Calculated properties

According to HSE, Cl2 F1 Ga1 O3 S1 (P1, No. 1) has a calculated minimum direct band gap of 6.12 eV.

According to DD-r2SCANH with spin-orbit coupling, Hf1 O9 Si3 Tl2 (P63/m, No. 176) has a minimum direct energy gap less the fundamental gap with the dielectric-dependent hybrid DD-r²SCANH of 0.00 eV.

According to AMSET, without screening, in r2SCAN with spin-orbit coupling, Bi1 Mg3 Sb5 (I212121, No. 24) (temperature: 900, carriers: electrons, doping: 19) has a μe (AMSET, 900 K) of 58 cm² V⁻¹ s⁻¹, a Seebeck coefficient calculated with AMSET at 900 K and an electron concentration of 10¹⁹ cm⁻³ of -436 μV K⁻¹ and a maximum n-type power factor at 900 K (AMSET) of 44.3 μW/(cm K²).

At the r2SCAN+U level, Mg1 Mo2 O7 (P21/c, No. 14) shows a compression modulus of 33 GPa.

According to r2SCAN+rVV10, Ca1 F16 O2 P2 (P-1, No. 2) has a formation energy per atom of -2.23 eV/atom.

At the r²SCAN level, Al4 O8 Si1 (C2/m, No. 12) shows a formation energy per atom of -3.19 eV/atom.

According to HSE, CoZnInGa (P42nm) has a calculated energy gap of 0.00 eV.

At the r²SCAN level, Tl2Sb2O(AsO4)2 (P21/c) shows a G of 11 GPa and an E of 26 GPa.